Simulation summary

SevenNet-0 (machine-learned potential) predicts that Ca3PCl3 in Pm-3m has a formation energy from the elements of -2.07 eV per atom.